First-principles data

Calculations on an In atom (bonded to 6 O; 3.86 Å from the defect) at an O vacancy holding one H (charge -1; as H on metal; the missing O was bonded to 3 Ga; nearest metals Ga at 1.9 Å, Ga at 2.0 Å, Ga at 2.6 Å, Ga at 3.2 Å and Ga at 3.4 Å) in amorphous indium gallium oxide with an atomic In:Ga ratio of 1:5 with DFT-r2SCAN (remark: not checked against measurements; a learned potential made the glass; metals trap two of the electrons, and in HSE06 such forms are almost never as stable as charge +1; without the cell's charged background, about 0.2 eV higher per unit of positive charge; with the core hole its sign may differ) yield an In 1s binding energy shift without final-state effects, relative to the In average in the defect-free film of -0.62 eV and an initial-state chemical shift of the In 1s XPS binding energy from the same atom's defect-free value of -0.04 eV.
Calculations on SiCl4 adsorbate on 4H-SiC(0001) with a complete Si–OH termination layer (coverage 1.02 per nm², intact) with rev-vdW-DF2//r²SCAN+rVV10 (remark: not checked against measurements; an idealized termination) yield an electronic adsorption energy ΔE_ads, exothermic negative of -0.32 eV.
Calculations on the reaction cyclo[CH(CH2CH3)CH2CH2CH2CH2CH2]* → cyclo[C(CH2CH3)CH2CH2CH2CH2CH2]* + H* on Ru(10-11) with harmonic transition-state theory on RPBE//rev-vdW-DF2 (remark: the reactant is unbound in this method, so this means little) yield a log10 of the forward rate coefficient in s⁻¹ at 200 °C of -0.5, a log10 of the forward rate coefficient in s⁻¹ at 300 °C of 1.8 and a log10 of the forward rate coefficient in s⁻¹ at 400 °C of 3.4.
Calculations on an O atom (neighbours Ga at 1.83 Å (which has 4 O), In at 2.11 Å (6 O), In at 2.12 Å (5 O); 2.74 Å from the defect) at an O vacancy holding one H (charge +1; as H on metal; the missing O was bonded to 2 In and 1 Ga; nearest metals Ga at 1.7 Å, In at 2.1 Å, In at 2.8 Å, Ga at 3.1 Å and Ga at 3.2 Å) in amorphous indium gallium oxide with an atomic In:Ga ratio of 1:1 with LAK ΔSCF on r²SCAN geometries (remark: not checked against measurements; a learned potential made the glass; without the cell's charged background, about 0.2 eV higher per unit of positive charge) yield a core-electron binding energy shift ΔCEBE of O 1s from the O mean in the defect-free film of 0.05 eV.
With PBE0-D3(BJ)/SMD//B3LYP-D4, we obtain for the aqueous cleavage of the Ge-Si bond of Ge(OSiH3)3-SiH3 (a cluster model of SiGe under its native oxide) by HF (3 further explicit waters, etchant at 1 mol/L, direct path with no adduct) (remark: this method missed its lab check; ωB97M-V's barriers for Ge and SiGe are far above those from measured etch rates) a free energy of activation ΔG_act (25 °C, max. rise from reactants or any prior minimum) of 192.0 kJ mol⁻¹ and a log10 of the per-bond transition state theory rate in s⁻¹ at 25 °C in 1 M etchant of -20.8.
Calculations on SiFI3(ads) → SiI3(ads) + F(ads) on Si-terminated PtSi(011) (axes b < a < c) with harmonic transition-state theory on RPBE//rev-vdW-DF2 (remark: a pose with a barely broken bond is lower; the path may rise further; only an estimate, as no saddle converged; further bonds break past the saddle; the reactant is unbound in this method, so this means little) yield a log10 of the forward rate coefficient in s⁻¹ at 200 °C of 9.6, a log10 of the forward rate coefficient in s⁻¹ at 300 °C of 10.1 and a log10 of the forward rate coefficient in s⁻¹ at 400 °C of 10.5.
With r²SCAN+rVV10, we obtain for a neutral O atom on N's site in GaN(000-1) with adsorbed H (H on three top atoms in four, 1.05 nm² cell) (remark: its electronic state is in doubt; the polar slab has an unscreened field) a mean length of the O atom's bonds to the host (in the top atomic layer (a threefold site)) of 1.91 Å.
With r²SCAN-D4//ωB97X-D3(BJ), we obtain for a gas-phase ligand-exchange intermediate (reactants RhF6 + AlCl3, products RhClF5 + AlCl2F) (quartet, whose only reacting bonds are the old Rh-F and the new Al-F) (remark: not checked against measurements) a relative enthalpy ΔH at 298 K (isolated reactants taken as zero) of -80.7 kJ mol⁻¹.
With r²SCAN+rVV10//rev-vdW-DF2, we obtain for the transfer of a cyclo[CCHCHCHCHCH] ligand from Mo(cyclo[CCHCHCHCHCH])(C6H6)* to the Si-terminated Mo3Si(110) surface, leaving Mo(C6H6)* (remark: the same calculation in rev-vdW-DF2 missed its lab check) a barrier height from the adsorbed reactant to the transition state of 0.37 eV.
With transition-state theory on r²SCAN+rVV10, we obtain for the reaction MoOCl4 → MoOCl3* + Cl* at a full inhibitor layer of butanethiol (bound by BuSH → C4H9* + S* + ½ H2; 2.7 per nm²), less one molecule per cell, on bare W(110) surface (1.48 nm² cell, gas at 10 Pa) (remark: not checked against measurements; other bonds change too; with estimated vibrations) a common logarithm of the rate coefficient for the reverse process (per second) at 400 °C of 7.8.
Calculations on an H atom (neighbours Ga at 1.59 Å (which has 3 O), Zn at 1.93 Å (2 O); nearest O at 2.77 and 2.80 Å) at an O vacancy holding one H (charge -1; as H on metal; the missing O was bonded to 1 Ga and 2 Zn; nearest metals Ga at 1.8 Å, Zn at 2.1 Å, Zn at 2.6 Å, In at 2.9 Å and Ga at 3.1 Å) in InGaZnO4 (amorphous, low density, 5.53 g/cm³) with DFT-r2SCAN (remark: such values missed their lab check, which had only other elements; a learned potential made the glass; the structure isn't a minimum in HSE06; it may ionize in a larger cell; metals trap two of the electrons, and in HSE06 such forms are almost never as stable as charge +1; includes a lasting rearrangement of the glass) yield a ²H quadrupolar coupling constant (C_Q) of 0.068 MHz and an EFG asymmetry parameter η of 0.27.
Calculations on anatase-phase TiO2 with 2 Al substituted for Ti and 1 O atom removed in a cell of 8 formula units (lowest arrangement found, (001) film at -2% biaxial strain, space group P1) with r²SCAN+rVV10 (remark: not checked against measurements; the anatase cell is partly reconstructed; functionals give different forms of the anatase cell) yield a proportion of the valence band edge derived from oxygen states of 0.95 and a Ti weight at the conduction band minimum (CBM) of 0.96.
With optB88-vdW//r²SCAN+rVV10, we obtain for the reaction SiMe2(NMe2)2 → C6H17N2Si* + H* (by C-H scission; SiMe2(NMe2)2 = bis(dimethylamino)dimethylsilane) on bare Pt(111) (1.07 nm² cell) (remark: not checked against measurements; its electronic state is in doubt) a reaction energy before product desorption, relative to the separated reactants of -1.82 eV.
With LAK on r²SCAN geometries, we obtain for Si3Ge:Al (P-4m2, 4.17% of Si sites, [Al] = 1.5×10²¹ cm⁻³) (ordered alloy, periodic array of neutral dopants, site beside 2 Si and 2 Ge, at the undoped r2SCAN lattice, site symmetry mm2, no spin-orbit coupling) (remark: the same calculation in HSE06 missed its lab check; another form is close in energy, and other methods may prefer it) an optical effective mass along c of the undoped host in the rigid-band approximation at the same hole concentration of 0.390 m_0 and a m_opt,⊥c of the pristine host under rigid-band hole doping to the same carrier concentration of 0.388 m_0.
Calculations on TiBr4 + Al(C2H5)3 → Ti(C2H5)Br3 + Al(C2H5)2Br (gas-phase ligand exchange) with ωB97X-D3(BJ) yield a newly formed Ti–C bond distance in product 1 of 2.01 Å, a first-product Mayer bond order for the newly created Ti–C bond of 1.17, a Hirshfeld stockholder charge on the first product's titanium atom of 0.36 e, an Al-Br bond length in the second product (bond formed by the reaction) of 2.27 Å, a Mayer bond order of the new Al-Br bond in the second product of 1.12 and a q_Hirshfeld(Al) in product 2 of 0.54 e.
With DFT-r2SCAN, we obtain for a Ga atom (bonded to 4 O; to 5 O without the defect; 2.32 Å from the defect) at an O vacancy holding one H (charge +1; as H on metal; the missing O was bonded to 3 Ga; nearest metals Ga at 1.8 Å, Ga at 2.0 Å, Ga at 2.3 Å, Zn at 3.2 Å and Ga at 3.3 Å) in amorphous gallium zinc oxide with an atomic Ga:Zn ratio of 2:1 (remark: such values missed their lab check; a learned potential made the glass) a ⁷¹Ga quadrupole coupling constant (C_Q) of -12.9 MHz and an EFG asymmetry parameter η of 0.83.
With r²SCAN+rVV10, we obtain for a free-standing (112) slab of tetragonal (P42/nmc) ZrO2 with 8 cation layers (indexed on a 3.6 × 3.6 × 5.2 Å cell, with 3 HCl taken up on each face per 37 Å² cell) (remark: not checked against measurements; it may have no barrier to the lower form; sensitive to the arrangement of H; only metastable) an absolute value of the vacuum-level discontinuity across the film of 0.00 eV and an ionisation energy change ΔIE from the bare film (bulk band-edge reference, two-face average) of 2.53 eV.
With DD-r²SCAN, we obtain for a substitutional Mo impurity at the Hf site in baddeleyite-type hafnia (net spin 0 μB at charge +2 and 1 μB at charge +1) an ε(+2/+1) − Ev of 2.23 eV and an Ec − ε(+2/+1) of 4.36 eV.
Calculations on the isolated neutral Ti–Cs diatomic system (lowest electronic state found, head-on collision, by centre-of-mass energy) with scalar-relativistic r²SCAN (remark: not checked against measurements) yield a distance of closest approach at 300 eV of 0.876 Å, a distance of closest approach at 1000 eV of 0.615 Å and a distance of closest approach at 3000 eV of 0.4319 Å.
With CCSD(T)//ωB97X-D3(BJ), we obtain for the gas-phase dissociative electron attachment e⁻ + SnHI → SnH + I⁻ (remark: not checked against measurements) a 0 K thermochemical limit for the reaction of -0.32 eV.
With PBEsol ΔSCF on r²SCAN+rVV10 geometries, we obtain for an Al atom (bonded to 3 C) of gaseous triisobutylaluminium (Al(iBu)3) (isolated molecule) (remark: its lab check passed, but lacked some of these elements; its calibration, in a metal, may not carry over) an Al 2p3/2 XPS binding energy on the vacuum scale with single-line experimental calibration of 78.65 eV.
With ωB97M-V//ωB97X-D3(BJ), we obtain for the gas-phase dissociative electron attachment e⁻ + TiCpH2 → TiCpH + H⁻ (remark: not checked against measurements) a 0 K thermochemical limit for the reaction of 1.66 eV.
With r²SCAN-D4//ωB97X-D3(BJ), we obtain for the gas-phase dissociative electron attachment e⁻ + InMe3(OH2) → InMe3⁻ + H2O (remark: not checked against measurements) a 0 K thermochemical limit for the reaction of 0.08 eV.
With DFT-HSE06, we obtain for polar orthorhombic (space group No. 29) Hf0.5Zr0.5O2 co-substituted with Al (3.12% of cation sites) and Sc (3.12% of cation sites) plus compensating O-site vacancies (1.56% of O sites) (stress-free, one quasi-random Hf15Zr15AlScO63 cell, single domain, axis 1 the long one and 3 along the polarization as counted from fluorite) (remark: not checked against measurements) an elastic modulus C44 of 85 GPa, an elastic modulus C55 of 68 GPa and an elastic modulus C66 of 112 GPa.
With HSE06-D3(BJ)//r²SCAN+rVV10, we obtain for the reaction PH3(g) → PH2* + H* (dissociative adsorption; PH2 goes to the Ga atom and H to the As atom) at a threefold atom at the trench's edge and the dimer atom that it bears (bare Ga and bare As) on clean GaAs(001)-β2(2×4) (2.55 nm² cell) (remark: r2SCAN+rVV10 missed its lab check on barriers) a transition-state energy relative to the adsorbed state of 1.28 eV, a ΔETS with reactants at infinite separation as reference of 0.31 eV and a reverse reaction barrier of 1.24 eV.
Calculations on the surface reaction AlCl(ads) → Al(ads) + Cl(ads) on Mo(111) with rev-vdW-DF2 yield a transition-state Al–Cl bond length for the bond being broken of 3.05 Å, a TS imaginary mode frequency with a frozen slab (absolute value) of 44 cm-1, a net atomic Bader charges summed over the adsorbate in the transition state of -0.07 e and a ZPE correction to the forward barrier of -0.01 eV.
Calculations on gaseous MoCp2H⁺ (triplet, cation of: bis(cyclopentadienyl)hydridomolybdenum) with ωB97X-D3(BJ) yield a shortest Mo–C bond length (central atom to ligand) of 2.303 Å, a maximum centre-to-ligand Mo–C distance of 2.311 Å, a distance from central Mo to ligand H of 1.674 Å, a Cnt–Mo–Cnt angle (Cnt = cyclopentadienyl centroid) of 156 degrees and an angle between the Mo–Cp centroid vector and the Mo–H bond of 102 degrees.
Calculations on the reaction O-HfCl3* + tBuOH → O-HfCl2(OtBu)* + HCl (co-reactant's ligand exchange; following O-H* + HfCl4 → O-HfCl3* + HCl; the grafted Hf is bonded to one O and one OH of the surface) on hydroxylated α-cristobalite SiO2(101) with 4.9 single silanols per nm² (1.63 nm² cell) with r²SCAN+rVV10 (remark: this method missed its lab check on barriers) yield a transition-state energy relative to the adsorbed state of 0.80 eV, a ΔETS with reactants at infinite separation as reference of -0.36 eV, a reverse barrier from the adsorbed products of 0.05 eV and an overall barrier height, largest energy difference between any state and a later, higher one, counting desorption of 1.22 eV.
With r²SCAN + a wind-force scattering model, we obtain for the jump of one solute Re atom into a neighboring Au vacancy in gold (Au) (Fm-3m, cubic) (2.92 Å jump with fractional vector 0, 0.5, 0.5) (remark: this method missed its lab check; the functionals differ widely; not relaxed in its magnetic state; may depend on the cell's size) an electron-wind coefficient K = Z*_wind ρ for current along the jump (negative for a push along the electron flow) of -299 μΩ cm.
Calculations on I⁻ production by DEA to gas-phase GaHI with GaH as the neutral fragment with PBE0-D3(BJ)//ωB97X-D3(BJ) (remark: not checked against measurements) yield a 0 K thermochemical limit for the reaction of -1.10 eV.
Calculations on electron-impact ion-pair formation from gas-phase GeF(OH) yielding GeF⁺ and OH⁻ with ωB97M-V//ωB97X-D3(BJ) (remark: not checked against measurements) yield a 0 K thermochemical limit for the reaction of 10.32 eV.
With DFT-HSE06, we obtain for a substitutional Ni impurity at the Ti site in rutile (titanium dioxide) (remark: this charge state isn't settled) a shortest Ni–O bond length, q = -4 of 2.03 Å and a displacement of Ni from the lattice site in charge state -4 of 0.00 Å.